DFT results

We ran RPBE//rev-vdW-DF2 on the reaction HCOOH* → HCO* + OH* on Ir(111) precovered with 1.9 hfac per nm² (1.61 nm² cell, hfac: hexafluoroacetylacetonate) (remark: the clean surface's cell may differ in width) and found that its energy of the transition state less that on the clean surface, both relative to the gas is 0.67 eV.
When the dissociation of adsorbed Al(CH3)2Cl into adsorbed Al(CH3)Cl and CH3 on mixed Al/Sc-terminated Al3Sc(111) precovered with 16.4 aluminum atoms per nm² (slab area 1.16 × 10⁻¹⁴ cm² per cell) is calculated with optB88-vdW//rev-vdW-DF2 (remark: the same calculation in rev-vdW-DF2 missed its lab check on clean surfaces' barriers; the saddle has no imaginary mode on a rigid slab; the surface itself rearranges; it binds differently on the clean surface), the energy of the transition state less that on the clean surface, both relative to the gas is -0.32 eV.
We ran rev-vdW-DF2 on the reaction Cu(Me-amd)* → Cu(CH3NC(CH3)NCH2)* + H* on Al-terminated θ-CuAl2(001) precovered with 2.2 Me-amd per nm² (1.83 nm² cell, Me-amd: N,N'-dimethylacetamidinate) (remark: this method missed its lab check on clean surfaces' barriers; the layer has a lower arrangement that the search missed; the surface itself rearranges; the layer rearranges into a higher form than its reference, and a lower one may exist; the clean surface was searched harder than the layer; the clean surface's cell may differ in width) and found that its energy of the transition state less that on the clean surface, both relative to the gas is 1.48 eV.
We ran r2SCAN+rVV10//rev-vdW-DF2 on MoO2* → MoO* + O* on Mo(110) precovered with 7.1 C/nm² (slab area 1.12 × 10⁻¹⁴ cm² per cell) (remark: the same calculation in rev-vdW-DF2 missed its lab check on clean surfaces' barriers; the layer has a lower arrangement that the search missed; the surface itself rearranges; the search may have missed a lower arrangement of the layer; may include a further rebuilding of the surface; the clean surface's value is doubtful) and found that its energy of the transition state less that on the clean surface, both relative to the gas is 0.16 eV.
When Co(CH2CHCH2)(CO)3* dissociation into Co(CH2CHCH)(CO)3* and H* on Si-terminated CoSi2(111) with 6.1 preadsorbed Co atoms per nm² (slab area 1.49 × 10⁻¹⁴ cm² per cell) is calculated with optB88-vdW//rev-vdW-DF2 (remark: the same calculation in rev-vdW-DF2 missed its lab check on clean surfaces' barriers; it binds differently on the clean surface; further bonds break past the saddle), the energy of the transition state less that on the clean surface, both relative to the gas is -0.98 eV.
We ran optB88-vdW//rev-vdW-DF2 on the reaction Si2H6* + F* → SiH3SiH2* + HF* on Ru/Si-terminated CsCl-type RuSi(110) precovered with 12.3 F per nm² (0.97 nm² cell) (remark: the same calculation in rev-vdW-DF2 missed its lab check on clean surfaces' barriers; the layer has a lower arrangement that the search missed; the surface itself rearranges; the layer rearranges into a lower form than its reference; may include a further rebuilding of the surface; only an estimate, as no saddle converged; it binds differently on the clean surface) and found that its energy of the transition state less that on the clean surface, both relative to the gas is 2.50 eV.
We ran RPBE//rev-vdW-DF2 on the reaction Al(CH3)3* → Al(CH3)2* + CH3* on Al-terminated RuAl(100) precovered with 1.9 chd per nm² (1.61 nm² cell, chd: 1,3-cyclohexadiene) (remark: the clean surface's cell may differ in width) and found that its energy of the transition state less that on the clean surface, both relative to the gas is 0.30 eV.
When the reaction Ru(acac)2(CO)2* → Ru(CH3C(O)CHC(CH2)O)(acac)(CO)2* + H* on Ru(10-15) predosed with 5.9 Si per nm² (1.69 nm² cell, acac: acetylacetonate) is calculated with r2SCAN+rVV10//rev-vdW-DF2 (remark: the same calculation in rev-vdW-DF2 missed its lab check on clean surfaces' barriers; the clean surface was searched harder than the layer), the energy of the transition state less that on the clean surface, both relative to the gas is 1.94 eV.